[r²SCAN+DMFT at 600 K with no U on the anions and a fixed double counting, paramagnetic, at long wavelengths] LiMnCrO4 (P4122, no. 91), double counting: fixed, bands: r2scan, kelvin: 600, wavelength: 633: DMFT refractive index n in the long-wavelength limit = 2.76
[PBEsol+DMFT at 600 K with U = 5 eV and no U on the anions, paramagnetic, at long wavelengths] alpha-Fe2O3 (R-3c), u: 5.0, double counting: following, bands: pbesol, kelvin: 600, wavelength: 633: DMFT refractive index n in the long-wavelength limit = 2.17; vs lab value: Fe2O3 (hematite, R-3c): refractive index 3.22 (at 589 nm)
[r²SCAN+DMFT at 600 K with no U on the anions, paramagnetic, at long wavelengths] PbVO3 (P21/m, no. 11), double counting: following, bands: r2scan, kelvin: 600, wavelength: 633: DMFT refractive index n in the long-wavelength limit = 2.54
[r²SCAN+DMFT at 600 K with no U on the anions, paramagnetic, at long wavelengths] Ti2Nb4V4O11 (C2/m, no. 12), double counting: following, bands: r2scan, kelvin: 600, wavelength: 633: DMFT refractive index n in the long-wavelength limit = 3.75
[PBEsol+DMFT at 600 K with no U on the anions, paramagnetic, at long wavelengths] CaCo2Sb2O8 (Cmce, no. 64), double counting: following, bands: pbesol, kelvin: 600, wavelength: 633: DMFT refractive index n in the long-wavelength limit = 2.19
[r²SCAN+DMFT at 600 K with no U on the anions, paramagnetic, at long wavelengths] NiScO3 (P21/c, no. 14), double counting: following, bands: r2scan, kelvin: 600, wavelength: 633: DMFT refractive index n in the long-wavelength limit = 3.52
[r²SCAN+DMFT at 600 K with no U on the anions, paramagnetic, at long wavelengths] Co2GaRh3S8 (R-3m, no. 166), double counting: following, bands: r2scan, kelvin: 600, wavelength: 633: DMFT refractive index n in the long-wavelength limit = 3.82
[r²SCAN+DMFT at 600 K with no U on the anions, paramagnetic, at long wavelengths] NiGe(BO3)2 (R-3): DMFT refractive index n in the long-wavelength limit = 1.87
[r²SCAN+DMFT at 600 K with no U on the anions, paramagnetic, at long wavelengths] Ni7GeO12 (R3, no. 146), double counting: following, bands: r2scan, kelvin: 600, wavelength: 633: DMFT refractive index n in the long-wavelength limit = 3.73
[r²SCAN+DMFT at 600 K with no U on the anions, paramagnetic, at long wavelengths] Ge2V2O7 (C2/c, no. 15): DMFT refractive index n in the long-wavelength limit = 2.04
[r²SCAN+DMFT at 600 K with no U on the anions, paramagnetic, at long wavelengths] V2WO6 (P321, no. 150), double counting: following, bands: r2scan, kelvin: 600, wavelength: 633: DMFT refractive index n in the long-wavelength limit = 3.14
[r²SCAN+DMFT at 600 K with no U on the anions, paramagnetic, at long wavelengths] MgVO3 (Cmcm, no. 63): DMFT refractive index n in the long-wavelength limit = 1.90
[r²SCAN+DMFT at 600 K with no U on the anions, paramagnetic, at long wavelengths] Tl2NiMnO6 (P21/c), double counting: following, bands: r2scan, kelvin: 600, wavelength: 633: DMFT refractive index n in the long-wavelength limit = 3.18
[r²SCAN+DMFT at 600 K with no U on the anions, paramagnetic, at long wavelengths] CrVO3 (R3c), double counting: following, bands: r2scan, kelvin: 600, wavelength: 633: DMFT refractive index n in the long-wavelength limit = 3.33
[r²SCAN+DMFT at 600 K with no U on the anions, paramagnetic, at long wavelengths] Cu3Ni2VO6 (C2/m, no. 12), double counting: following, bands: r2scan, kelvin: 600, wavelength: 633: DMFT refractive index n in the long-wavelength limit = 2.78